Simulation summary

Calculations on Sr2HfRuO6 (I4/m) with MACE-MPA-0 (machine-learned potential) (remark: doubtful: the cell and its end members may not have kept one structure) yield a SrRuO3–SrHfO3 mixing energy (I4/mcm endmembers as reference) of 1.627 meV atom⁻¹.